| Compound | Symmetry | System | Method | Remark | Result |
|---|---|---|---|---|---|
| AgBrCl | P21/m | - | HSE06+D3(BJ) | - | D(E) averaged from about 0.2 eV below to about 0.2 eV above EF 0.549 states/eV per atom |
| Nb3C2 (niobium carbide) | R3m | - | HSE | - | calculated bandgap 0.0 eV |
| Ca3SeO6 | R-3 | - | GGA-PBEsol | - | C13 63.27 GPa; C33 212.4 GPa; C44 50.58 GPa; Hill-averaged Poisson ratio 0.292; longitudinal wave speed cL in a polycrystal 6.966 km/s; transverse sound velocity vt of the polycrystalline aggregate 3.773 km/s |
| intermetallic MnCuZn6 | P4/mmm | +2% biaxial strain in the (001) plane | HSE | doubtful | DOS spin polarization near EF -11.64 %; E_strain 1.998 meV atom⁻¹ |
| CaIn2PbBr6 (calcium indium lead bromide) | R3 | -1.5% uniaxial strain along [0001] | SevenNet-0 (machine-learned potential) | - | E_strain 0.285 meV atom⁻¹; applied uniaxial stress (σ > 0 for tension) -0.165 GPa |
| PtSeSO8 | Cm | -1.6% biaxial strain in the (010) plane | HSE06+D3(BJ) | - | calculated Eg^dir 3.739 eV |
| intermetallic CaPtCu4 | P-6m2 | - | TM | - | average volume per atom 15 Å³ per atom |
| Ag2Pb2BrCl5 | Cm | - | HSEsol | doubtful | hole effective mass (harmonic mean over directions) 1.014 m_e |
| intermetallic HfTi3Mo2Pt2 | I4mm | +1.2% biaxial strain in the (110) plane | r2SCAN+SOC | - | D(E) averaged from about 0.2 eV below to about 0.2 eV above EF 0.627 states/eV per atom |
| intermetallic Au3Cu5 | Cmmm | - | EAM (force field) | without LO-TO splitting | ω_max(Γ) 225 cm-1 |
| SrScCuTe3 (strontium scandium copper telluride) | Cmcm | - | r²SCAN | - | formation enthalpy -1.3 eV per atom |
| intermetallic ZrAuCd2 | P4/mmm | - | PET-OMat-S (machine-learned potential) | without LO-TO splitting | ω_max(Γ) 178 cm-1 |